{"compound": "ZrGe5N8", "space_group": "R-3m", "method": "MS1", "volume [Å³/atom]": 10.7}
{"compound": "Ag2ZnSn intermetallic", "space_group": "I-4m2", "method": "MACE-MPA-0 (machine-learned potential)", "remark": "without LO-TO splitting", "highest zone-center phonon [cm-1]": 119}
{"compound": "Ti3N4", "space_group": "R-3m", "system": "on the lattice of Zr3N4", "method": "PBEsol", "remark": "without LO-TO splitting", "highest zone-center phonon [cm-1]": 540}
{"compound": "Ga5N2AsSb2", "space_group": "R3m", "method": "HISS", "volume [Å³/atom]": 19.7}
{"compound": "potassium yttrium fluoride KYF4", "space_group": "P4/mmm", "method": "CAM-B3LYP", "theoretical band gap [eV]": 11.82}
{"compound": "IrRu2 intermetallic", "space_group": "Immm", "method": "PBEsol", "formation energy [eV/atom]": 0.01}
{"compound": "potassium indium iodide KInI2", "space_group": "R3m", "method": "BEEF-vdW", "volume [Å³/atom]": 47.4}
{"compound": "Cd2Si2PSbAs2", "space_group": "C2", "method": "r2SCAN", "hole mass (harmonic mean over directions) [m_e]": 0.160, "highest zone-centre vibration of the computed cell [cm⁻¹]": 446.5, "energy of mixing from Cd2Si2PAs3 and Cd2Si2PSb3 in the C2 structure [meV/atom]": 9.219}